Computed values

Q: What does DFT-r2SCAN give for Fe3Al (space group Pm-3n)?
A: The reflectance (450 nm) is 56 %, the reflectance (550 nm) is 62 %, the reflectance (633 nm) is 62 % and the reflectance (650 nm) is 62 %.

Task: estimate the DFT-r2SCAN result for Mg5Zr (space group C2/m, no. 12).
Answer: reflectance (450 nm) 70 %, reflectance (550 nm) 66 %, reflectance (633 nm) 66 % and reflectance (650 nm) 67 %

Task: estimate the DFT-r2SCAN result for La2RuGa2 (space group C2/m, no. 12).
Answer: reflectance (450 nm) 53 %, reflectance (550 nm) 54 %, reflectance (633 nm) 55 % and reflectance (650 nm) 55 %

Q: What does DFT-r2SCAN give for SrMg3In9 (space group C2/m)?
A: The reflectance (450 nm) is 82 %, the reflectance (550 nm) is 80 %, the reflectance (633 nm) is 78 % and the reflectance (650 nm) is 78 %.

Q: What does DFT-r2SCAN give for SrPd3Sn (space group Imma, no. 74)?
A: The reflectance (450 nm) is 54 %, the reflectance (550 nm) is 52 %, the reflectance (633 nm) is 48 % and the reflectance (650 nm) is 49 %.

Task: estimate the DFT-r2SCAN result for AgIn2Ga (space group Amm2).
Answer: reflectance (450 nm) 80 %, reflectance (550 nm) 81 %, reflectance (633 nm) 82 % and reflectance (650 nm) 83 %

Task: estimate the DFT-r2SCAN result for Co3Ir2 (space group C2/m, no. 12).
Answer: reflectance (450 nm) 65 %, reflectance (550 nm) 64 %, reflectance (633 nm) 64 % and reflectance (650 nm) 64 %

Q: What does DFT-r2SCAN give for LaCu4Al6 (space group P-6m2, no. 187)?
A: The reflectance (450 nm) is 61 %, the reflectance (550 nm) is 66 %, the reflectance (633 nm) is 67 % and the reflectance (650 nm) is 67 %.

Q: What does DFT-r2SCAN give for Fe2TiSi (space group P4/mmm, no. 123)?
A: The reflectance (450 nm) is 59 %, the reflectance (550 nm) is 52 %, the reflectance (633 nm) is 52 % and the reflectance (650 nm) is 52 %.

Task: estimate the DFT-r2SCAN result for Zr8Sn (space group I4/mmm, no. 139).
Answer: reflectance (450 nm) 53 %, reflectance (550 nm) 56 %, reflectance (633 nm) 57 % and reflectance (650 nm) 58 %

Task: estimate the DFT-r2SCAN result for SrPd4In2 (space group I4/mcm, no. 140).
Answer: reflectance (450 nm) 45 %, reflectance (550 nm) 55 %, reflectance (633 nm) 61 % and reflectance (650 nm) 61 %

Q: What does DFT-r2SCAN give for Zr6CuC4 (space group Cmcm)?
A: The reflectance (450 nm) is 42 %, the reflectance (550 nm) is 41 %, the reflectance (633 nm) is 43 % and the reflectance (650 nm) is 44 %.

Task: estimate the DFT-r2SCAN result for YMgPdAu (space group F-43m, no. 216).
Answer: reflectance (450 nm) 33 %, reflectance (550 nm) 62 %, reflectance (633 nm) 81 % and reflectance (650 nm) 82 %

Q: What does DFT-r2SCAN give for Sc6IrCu2 (space group Immm, no. 71)?
A: The reflectance (450 nm) is 46 %, the reflectance (550 nm) is 55 %, the reflectance (633 nm) is 56 % and the reflectance (650 nm) is 56 %.

Q: What does DFT-r2SCAN give for HfNb2Ga2 (space group P4/mbm, no. 127)?
A: The reflectance (450 nm) is 45 %, the reflectance (550 nm) is 45 %, the reflectance (633 nm) is 47 % and the reflectance (650 nm) is 48 %.

Q: What does DFT-r2SCAN give for Mo6AlSi (space group Pm-3, no. 200)?
A: The reflectance (450 nm) is 56 %, the reflectance (550 nm) is 59 %, the reflectance (633 nm) is 59 % and the reflectance (650 nm) is 60 %.